Computed values

| crystal | case | functional | remark | result |
|---|---|---|---|---|
| an isolated pair of neutral K and Os atoms | lowest electronic state found, classical scattering by the repulsive part of the potential, Os striking K at rest, by laboratory energy | scalar-relativistic r²SCAN | not checked against measurements | cross-section for nuclear stopping at an energy of 587 eV 693 eV Å²; cross-section for nuclear stopping at an energy of 1760 eV 1310 eV Å²; cross-section for nuclear stopping at an energy of 5865 eV 2430 eV Å²; cross-section for nuclear stopping at an energy of 17596 eV 3790 eV Å² |
| Rh–Os pair (neutral atoms, isolated) | rhodium projectile, osmium target at rest, energies in the laboratory system, classical scattering by the repulsive branch of the lowest state identified | scalar-relativistic r²SCAN | not checked against measurements | cross-section for nuclear stopping at an energy of 154 eV 338 eV Å²; cross-section for nuclear stopping at an energy of 462 eV 696 eV Å²; cross-section for nuclear stopping at an energy of 1541 eV 1400 eV Å²; cross-section for nuclear stopping at an energy of 4623 eV 2380 eV Å² |
| F–Na pair (neutral atoms, isolated) | sodium projectile, fluorine target at rest, energies in the laboratory system, classical scattering by the repulsive branch of the lowest state identified | scalar-relativistic r²SCAN | not checked against measurements | cross-section for nuclear stopping at an energy of 221 eV 207 eV Å²; cross-section for nuclear stopping at an energy of 663 eV 306 eV Å²; cross-section for nuclear stopping at an energy of 2210 eV 446 eV Å²; cross-section for nuclear stopping at an energy of 6630 eV 514 eV Å² |
| Ga–Tl pair (neutral atoms, isolated) | gallium projectile, thallium target at rest, energies in the laboratory system, classical scattering by the repulsive branch of the lowest state identified | scalar-relativistic r²SCAN | not checked against measurements | cross-section for nuclear stopping at an energy of 134 eV 246 eV Å²; cross-section for nuclear stopping at an energy of 402 eV 481 eV Å²; cross-section for nuclear stopping at an energy of 1341 eV 902 eV Å²; cross-section for nuclear stopping at an energy of 4023 eV 1500 eV Å² |
| an isolated pair of neutral Cd and Hf atoms | lowest electronic state found, classical scattering by the repulsive part of the potential, Cd striking Hf at rest, by laboratory energy | scalar-relativistic r²SCAN | not checked against measurements | cross-section for nuclear stopping at an energy of 163 eV 407 eV Å²; cross-section for nuclear stopping at an energy of 489 eV 786 eV Å²; cross-section for nuclear stopping at an energy of 1630 eV 1530 eV Å²; cross-section for nuclear stopping at an energy of 4889 eV 2600 eV Å² |
| an isolated pair of neutral K and Sb atoms | lowest electronic state found, classical scattering by the repulsive part of the potential, Sb striking K at rest, by laboratory energy | scalar-relativistic r²SCAN | not checked against measurements | cross-section for nuclear stopping at an energy of 411 eV 724 eV Å²; cross-section for nuclear stopping at an energy of 1234 eV 1280 eV Å²; cross-section for nuclear stopping at an energy of 4114 eV 2160 eV Å²; cross-section for nuclear stopping at an energy of 12343 eV 3180 eV Å² |
| Ar–Lu pair (neutral atoms, isolated) | argon projectile, lutetium target at rest, energies in the laboratory system, classical scattering by the repulsive branch of the lowest state identified | scalar-relativistic r²SCAN | not checked against measurements | cross-section for nuclear stopping at an energy of 123 eV 160 eV Å²; cross-section for nuclear stopping at an energy of 368 eV 287 eV Å²; cross-section for nuclear stopping at an energy of 1228 eV 506 eV Å²; cross-section for nuclear stopping at an energy of 3685 eV 788 eV Å² |
| Ne–K pair (neutral atoms, isolated) | neon projectile, potassium target at rest, energies in the laboratory system, classical scattering by the repulsive branch of the lowest state identified | scalar-relativistic r²SCAN | not checked against measurements | cross-section for nuclear stopping at an energy of 152 eV 178 eV Å²; cross-section for nuclear stopping at an energy of 455 eV 281 eV Å²; cross-section for nuclear stopping at an energy of 1516 eV 437 eV Å²; cross-section for nuclear stopping at an energy of 4548 eV 525 eV Å² |
| B–Sr pair (neutral atoms, isolated) | boron projectile, strontium target at rest, energies in the laboratory system, classical scattering by the repulsive branch of the lowest state identified | scalar-relativistic r²SCAN | not checked against measurements | cross-section for nuclear stopping at an energy of 112 eV 55.3 eV Å²; cross-section for nuclear stopping at an energy of 337 eV 89.4 eV Å²; cross-section for nuclear stopping at an energy of 1123 eV 130 eV Å²; cross-section for nuclear stopping at an energy of 3370 eV 159 eV Å² |
| O–Cr pair (neutral atoms, isolated) | chromium projectile, oxygen target at rest, energies in the laboratory system, classical scattering by the repulsive branch of the lowest state identified | scalar-relativistic r²SCAN | not checked against measurements | cross-section for nuclear stopping at an energy of 425 eV 299 eV Å²; cross-section for nuclear stopping at an energy of 1275 eV 537 eV Å²; cross-section for nuclear stopping at an energy of 4250 eV 886 eV Å²; cross-section for nuclear stopping at an energy of 12750 eV 1110 eV Å² |
| Cr–Rh pair (neutral atoms, isolated) | rhodium projectile, chromium target at rest, energies in the laboratory system, classical scattering by the repulsive branch of the lowest state identified | scalar-relativistic r²SCAN | not checked against measurements | cross-section for nuclear stopping at an energy of 298 eV 486 eV Å²; cross-section for nuclear stopping at an energy of 894 eV 947 eV Å²; cross-section for nuclear stopping at an energy of 2979 eV 1810 eV Å²; cross-section for nuclear stopping at an energy of 8937 eV 2850 eV Å² |
| an isolated pair of neutral Ga and Pd atoms | lowest electronic state found, classical scattering by the repulsive part of the potential, Ga striking Pd at rest, by laboratory energy | scalar-relativistic r²SCAN | not checked against measurements | cross-section for nuclear stopping at an energy of 166 eV 341 eV Å²; cross-section for nuclear stopping at an energy of 497 eV 655 eV Å²; cross-section for nuclear stopping at an energy of 1655 eV 1180 eV Å²; cross-section for nuclear stopping at an energy of 4966 eV 1910 eV Å² |
| H–K pair (neutral atoms, isolated) | hydrogen projectile, potassium target at rest, energies in the laboratory system, classical scattering by the repulsive branch of the lowest state identified | scalar-relativistic r²SCAN | not checked against measurements | cross-section for nuclear stopping at an energy of 103 eV 4.18 eV Å²; cross-section for nuclear stopping at an energy of 308 eV 5.18 eV Å²; cross-section for nuclear stopping at an energy of 1026 eV 4.86 eV Å²; cross-section for nuclear stopping at an energy of 3077 eV 3.78 eV Å² |
| an isolated pair of neutral Fe and Sb atoms | lowest electronic state found, classical scattering by the repulsive part of the potential, Fe striking Sb at rest, by laboratory energy | scalar-relativistic r²SCAN | not checked against measurements | cross-section for nuclear stopping at an energy of 146 eV 280 eV Å²; cross-section for nuclear stopping at an energy of 438 eV 526 eV Å²; cross-section for nuclear stopping at an energy of 1459 eV 930 eV Å²; cross-section for nuclear stopping at an energy of 4376 eV 1480 eV Å² |
| Zn–Ba pair (neutral atoms, isolated) | barium projectile, zinc target at rest, energies in the laboratory system, classical scattering by the repulsive branch of the lowest state identified | scalar-relativistic r²SCAN | not checked against measurements | cross-section for nuclear stopping at an energy of 310 eV 629 eV Å²; cross-section for nuclear stopping at an energy of 930 eV 1180 eV Å²; cross-section for nuclear stopping at an energy of 3100 eV 2210 eV Å²; cross-section for nuclear stopping at an energy of 9301 eV 3500 eV Å² |
| an isolated pair of neutral Si and Ba atoms | lowest electronic state found, classical scattering by the repulsive part of the potential, Si striking Ba at rest, by laboratory energy | scalar-relativistic r²SCAN | not checked against measurements | cross-section for nuclear stopping at an energy of 120 eV 158 eV Å²; cross-section for nuclear stopping at an energy of 361 eV 269 eV Å²; cross-section for nuclear stopping at an energy of 1205 eV 438 eV Å²; cross-section for nuclear stopping at an energy of 3614 eV 621 eV Å² |
| an isolated pair of neutral Kr and Hf atoms | lowest electronic state found, classical scattering by the repulsive part of the potential, Kr striking Hf at rest, by laboratory energy | scalar-relativistic r²SCAN | not checked against measurements | cross-section for nuclear stopping at an energy of 147 eV 326 eV Å²; cross-section for nuclear stopping at an energy of 441 eV 610 eV Å²; cross-section for nuclear stopping at an energy of 1469 eV 1130 eV Å²; cross-section for nuclear stopping at an energy of 4408 eV 1880 eV Å² |
| an isolated pair of neutral Sr and Au atoms | lowest electronic state found, classical scattering by the repulsive part of the potential, Au striking Sr at rest, by laboratory energy | scalar-relativistic r²SCAN | not checked against measurements | cross-section for nuclear stopping at an energy of 325 eV 717 eV Å²; cross-section for nuclear stopping at an energy of 974 eV 1410 eV Å²; cross-section for nuclear stopping at an energy of 3248 eV 2720 eV Å²; cross-section for nuclear stopping at an energy of 9744 eV 4480 eV Å² |
| F–Br pair (neutral atoms, isolated) | fluorine projectile, bromine target at rest, energies in the laboratory system, classical scattering by the repulsive branch of the lowest state identified | scalar-relativistic r²SCAN | not checked against measurements | cross-section for nuclear stopping at an energy of 124 eV 100 eV Å²; cross-section for nuclear stopping at an energy of 371 eV 185 eV Å²; cross-section for nuclear stopping at an energy of 1238 eV 297 eV Å²; cross-section for nuclear stopping at an energy of 3713 eV 400 eV Å² |
| Al–Te pair (neutral atoms, isolated) | tellurium projectile, aluminum target at rest, energies in the laboratory system, classical scattering by the repulsive branch of the lowest state identified | scalar-relativistic r²SCAN | not checked against measurements | cross-section for nuclear stopping at an energy of 573 eV 660 eV Å²; cross-section for nuclear stopping at an energy of 1719 eV 1170 eV Å²; cross-section for nuclear stopping at an energy of 5729 eV 2000 eV Å²; cross-section for nuclear stopping at an energy of 17187 eV 2830 eV Å² |
| O–Ta pair (neutral atoms, isolated) | tantalum projectile, oxygen target at rest, energies in the laboratory system, classical scattering by the repulsive branch of the lowest state identified | scalar-relativistic r²SCAN | not checked against measurements | cross-section for nuclear stopping at an energy of 1231 eV 495 eV Å²; cross-section for nuclear stopping at an energy of 3693 eV 944 eV Å²; cross-section for nuclear stopping at an energy of 12310 eV 1670 eV Å²; cross-section for nuclear stopping at an energy of 36930 eV 2430 eV Å² |
| V–As pair (neutral atoms, isolated) | arsenic projectile, vanadium target at rest, energies in the laboratory system, classical scattering by the repulsive branch of the lowest state identified | scalar-relativistic r²SCAN | not checked against measurements | cross-section for nuclear stopping at an energy of 247 eV 447 eV Å²; cross-section for nuclear stopping at an energy of 741 eV 820 eV Å²; cross-section for nuclear stopping at an energy of 2471 eV 1380 eV Å²; cross-section for nuclear stopping at an energy of 7412 eV 2080 eV Å² |
| Te–Hg pair (neutral atoms, isolated) | tellurium projectile, mercury target at rest, energies in the laboratory system, classical scattering by the repulsive branch of the lowest state identified | scalar-relativistic r²SCAN | not checked against measurements | cross-section for nuclear stopping at an energy of 164 eV 455 eV Å²; cross-section for nuclear stopping at an energy of 491 eV 912 eV Å²; cross-section for nuclear stopping at an energy of 1636 eV 1780 eV Å²; cross-section for nuclear stopping at an energy of 4908 eV 2990 eV Å² |
| an isolated pair of neutral Co and Cs atoms | lowest electronic state found, classical scattering by the repulsive part of the potential, Co striking Cs at rest, by laboratory energy | scalar-relativistic r²SCAN | not checked against measurements | cross-section for nuclear stopping at an energy of 144 eV 260 eV Å²; cross-section for nuclear stopping at an energy of 433 eV 505 eV Å²; cross-section for nuclear stopping at an energy of 1443 eV 946 eV Å²; cross-section for nuclear stopping at an energy of 4330 eV 1500 eV Å² |
| Ti–Mo pair (neutral atoms, isolated) | molybdenum projectile, titanium target at rest, energies in the laboratory system, classical scattering by the repulsive branch of the lowest state identified | scalar-relativistic r²SCAN | not checked against measurements | cross-section for nuclear stopping at an energy of 300 eV 483 eV Å²; cross-section for nuclear stopping at an energy of 901 eV 945 eV Å²; cross-section for nuclear stopping at an energy of 3005 eV 1770 eV Å²; cross-section for nuclear stopping at an energy of 9014 eV 2670 eV Å² |
| an isolated pair of neutral Si and Lu atoms | lowest electronic state found, classical scattering by the repulsive part of the potential, Si striking Lu at rest, by laboratory energy | scalar-relativistic r²SCAN | not checked against measurements | cross-section for nuclear stopping at an energy of 116 eV 108 eV Å²; cross-section for nuclear stopping at an energy of 348 eV 197 eV Å²; cross-section for nuclear stopping at an energy of 1161 eV 337 eV Å²; cross-section for nuclear stopping at an energy of 3482 eV 514 eV Å² |
| Be–Si pair (neutral atoms, isolated) | beryllium projectile, silicon target at rest, energies in the laboratory system, classical scattering by the repulsive branch of the lowest state identified | scalar-relativistic r²SCAN | not checked against measurements | cross-section for nuclear stopping at an energy of 132 eV 76.8 eV Å²; cross-section for nuclear stopping at an energy of 396 eV 110 eV Å²; cross-section for nuclear stopping at an energy of 1321 eV 138 eV Å²; cross-section for nuclear stopping at an energy of 3963 eV 131 eV Å² |
| Ti–Kr pair (neutral atoms, isolated) | krypton projectile, titanium target at rest, energies in the laboratory system, classical scattering by the repulsive branch of the lowest state identified | scalar-relativistic r²SCAN | not checked against measurements | cross-section for nuclear stopping at an energy of 275 eV 537 eV Å²; cross-section for nuclear stopping at an energy of 825 eV 952 eV Å²; cross-section for nuclear stopping at an energy of 2751 eV 1580 eV Å²; cross-section for nuclear stopping at an energy of 8252 eV 2310 eV Å² |
| Ru–Xe pair (neutral atoms, isolated) | xenon projectile, ruthenium target at rest, energies in the laboratory system, classical scattering by the repulsive branch of the lowest state identified | scalar-relativistic r²SCAN | not checked against measurements | cross-section for nuclear stopping at an energy of 230 eV 620 eV Å²; cross-section for nuclear stopping at an energy of 690 eV 1200 eV Å²; cross-section for nuclear stopping at an energy of 2299 eV 2230 eV Å²; cross-section for nuclear stopping at an energy of 6897 eV 3640 eV Å² |
| Se–Cs pair (neutral atoms, isolated) | cesium projectile, selenium target at rest, energies in the laboratory system, classical scattering by the repulsive branch of the lowest state identified | scalar-relativistic r²SCAN | not checked against measurements | cross-section for nuclear stopping at an energy of 268 eV 684 eV Å²; cross-section for nuclear stopping at an energy of 805 eV 1250 eV Å²; cross-section for nuclear stopping at an energy of 2683 eV 2260 eV Å²; cross-section for nuclear stopping at an energy of 8049 eV 3530 eV Å² |
| S–K pair (neutral atoms, isolated) | sulfur projectile, potassium target at rest, energies in the laboratory system, classical scattering by the repulsive branch of the lowest state identified | scalar-relativistic r²SCAN | not checked against measurements | cross-section for nuclear stopping at an energy of 182 eV 306 eV Å²; cross-section for nuclear stopping at an energy of 546 eV 530 eV Å²; cross-section for nuclear stopping at an energy of 1820 eV 765 eV Å²; cross-section for nuclear stopping at an energy of 5460 eV 992 eV Å² |
| K–Zr pair (neutral atoms, isolated) | zirconium projectile, potassium target at rest, energies in the laboratory system, classical scattering by the repulsive branch of the lowest state identified | scalar-relativistic r²SCAN | not checked against measurements | cross-section for nuclear stopping at an energy of 333 eV 599 eV Å²; cross-section for nuclear stopping at an energy of 1000 eV 1060 eV Å²; cross-section for nuclear stopping at an energy of 3333 eV 1770 eV Å²; cross-section for nuclear stopping at an energy of 10000 eV 2550 eV Å² |